Ag2CuTaTe4 in P-42m, #111 by HSE06 with spin–orbit coupling → undoped Seebeck coefficient (900 K) 421 μV/K
perovskite SrHfS3 by r²SCAN with spin–orbit coupling → undoped Seebeck coefficient (900 K) -586 μV/K